Mg2ZnN2 in P3m1 / HSE06 / calculated Eg^dir: 1.85 eV / crystal density: 4.16 g cm⁻³
orthorhombic MgVSiO4 in Imma / r²SCAN+U / crystal density: 4.09 g cm⁻³ / energy relative to competing phases: 29 meV/atom
Li2IBr in R3 / PBE / mean atomic volume: 39.6 Å³/atom
Rb2BaOsO6 in Fm-3m / r2SCAN / ΔEf: -1.79 eV per atom
cubic bismuth fluoride / HSE06 / calculated Eg^dir: 5.96 eV
tetragonal Ba2Mg2PtZn5 in P4mm / r2SCAN / mean atomic volume: 23.6 Å³/atom
hexagonal chromium mononitride (CrN) in P-6m2 / r2SCAN / maximum magnetic moment on an individual atom: 1.79 μ_B / net magnetization: 0.00 T / magnitude of the spin polarisation P at the Fermi energy: 0.0 % / energy by which FM order is favored over the best competing order: -78 meV per magnetic atom [experiment: CrN (orthorhombic, Pnma): ordered moment 2.4 μB (for Cr)]
SrCoMnThO6 in P-1 / r2SCAN / ΔEf: -2.76 eV per atom
monoclinic YZrN in P21/m, spin-restricted / rev-vdW-DF2 / crystal density: 5.91 g cm⁻³ / N(EF): 0.557 per eV per atom
tetragonal MnFe3As2 in P4mm / r2SCAN / crystal density: 7.23 g cm⁻³ / E_coh per atom: 3.98 eV per atom / N(EF): 0.479 per eV per atom
PdS6Br2 in P-1 / rev-vdW-DF2 / ΔEf: -0.12 eV per atom
Yb3Mg3GaAl2 in P-62m / r2SCAN / mean atomic volume: 23.8 Å³/atom
Cs2CeAt6 in I4/m / the RPA on the volume (on PBEsol's orbitals) / RPA equilibrium volume: 48.99 Å³/atom
hexagonal V2TeCl2 in P63/mmc / HSE06 / calculated energy band gap: 3.09 eV
Tb2Mg7Ru in P4/mmm / r2SCAN / crystal density: 4.28 g cm⁻³ / energy relative to competing phases: 8 meV/atom / N(EF): 0.28 per eV per atom
tetragonal Bi2HfO4Te in P4/mmm / r2SCAN / crystal density: 9.98 g cm⁻³ / energy relative to competing phases: 110 meV/atom / E_coh per atom: 4.98 eV per atom